compound	space group	case	functional	remark	substitution energy E_sub [eV]
hexagonal Ba₂PtCuSb₂	P-6m2, no. 187	Ge_Sb (next to 3 Pt), 1 in 8	BLYP	doubtful: it includes the strain energy of another functional's geometry	0.54
tetragonal Rh₃Sn	I4/mmm, no. 139	Bi_Sn, 1 in 8	PBEsol	-	1.37
HgZnSn2Sb4	I-4	Fe substituting for Sn (site 2 of 2), 1 in 8	HSE06	-	1.23
rhombohedral NaAlPb₂O₆	R3, no. 146	Li_Na, 1 in 4	AM05	doubtful: it includes the strain energy of another functional's geometry	-0.59
monoclinic YNiAu	P2₁/c, no. 14	In_Au, 1 in 8	SOGGA	doubtful: it includes the strain energy of another functional's geometry	0.33
trigonal Zr₂TaSiC₄	P3m1, no. 156	Ga_Si, 1 in 4	r2SCAN	-	-0.02
Rb2CaZnF6	Fm-3m	O substituting for F, 1 in 24	SevenNet-0 (machine-learned potential)	-	3.73
thortveitite-type Sc₂Ge₂O₇	C2/m, no. 12	Sn_Sc, 1 in 6	r2SCAN	-	6.80
3R-AgInO₂	-	Bi_Ag, 1 in 7	HSE06	doubtful: it includes the strain energy of another functional's geometry	0.70
hexagonal VB₂	-	Cr_V, 1 in 8	PBEsol	-	1.25
Hg5Zn2Te7	F222	In substituting for Hg (site 1 of 3), 1 in 10	HSE06	doubtful: it includes the strain energy of another functional's geometry	0.36
β-SrCN₂	-	Ge_N, 1 in 16	WC	doubtful: it includes the strain energy of another functional's geometry	5.21
AgPS	Pnma	Se substituting for S, 1 in 8	HSE06	-	0.19
tetragonal Ca₂Zn₂In	P4/mbm, no. 127	Sn_In, 1 in 6	PBEsol	doubtful	-0.33
tetragonal YbMnSb₂	P4/nmm, no. 129	Pb_Sb (8-fold site), 1 in 16	PBEsol	doubtful	0.47
tetragonal Cs₃CdCl₅	I4/mcm, no. 140	In_Cd, 1 in 4	SevenNet-0 (machine-learned potential)	-	0.16